Calculated properties

| crystal | symmetry | case | functional | remark | result |
|---|---|---|---|---|---|
| wurtzite AlN | P63mc | Be on Al's site next to Y on Al's site, charge 0, spin 1/2, about C1 symmetry, nucleus: N with 1 Be at 1.83 Å, 2 Al at 1.92 to 1.94 Å and 1 Y at 2.19 Å, with the most spin | r2SCAN on HSE06 geometries | - | quadrupole coupling eQVzz/h of ¹⁴N 4.32 MHz; net spin on the atom (in its Voronoi cell) 0.641 electrons |
| alpha-Al<sub>2</sub>O<sub>3</sub> | - | Al-site La next to Al-site Zn (La<sub>Al</sub>–Zn<sub>Al</sub>), charge 0, spin 1/2, about C1 symmetry, nucleus: Al with 6 O at 1.85 to 1.98 Å, 1.85 Å from the atom with the most spin | r2SCAN on HSE06 geometries | the isotropic part lacks core polarization | isotropic ²⁷Al hyperfine coupling a -13.5 MHz; axial ²⁷Al hyperfine coupling b (A∥ = a + 2b) 0.66 MHz |
| amorphous oxide with a metal composition of In:Ga:Zn = 1:4:1 | - | O atom (neighbours Ga at 1.83 Å (which has 5 O), Zn at 1.83 Å (4 O), Ga at 1.92 Å (3 O); 2.42 Å from the defect) at an O vacancy holding one H (charge -1; as H on metal; the missing O was bonded to 2 Ga and 1 Zn; nearest metals Ga at 1.5 Å, Ga at 1.5 Å, Zn at 2.1 Å, Zn at 3.5 Å and Zn at 3.6 Å) | LAK on r2SCAN geometries | such values missed their lab check; a learned potential made the glass; metals trap two of the electrons, and in HSE06 such forms are almost never as stable as charge +1 | quadrupole coupling C_Q of ¹⁷O 3.30 MHz; field-gradient asymmetry η 0.34 |
| SiO<sub>2</sub>(101) (α-cristobalite, 4.9 single silanols/nm²) | - | band of the Si-O stretch of OH bonded to Si (mixed with the bend of OH bonded to Si; motion of the slab's own bonds; the lower in wavenumber of 2 such; one mode per cell) at the reacting site after the step O-H* + Hf(MeCp)2Me(OMe) → O-Hf(MeCp)2Me* + MeOH, supercell cross-section 1.6 nm² | rev-vdW-DF2 | such values missed their lab check in r2SCAN+rVV10; the product may have lower forms | harmonic wavenumber 896 cm-1 |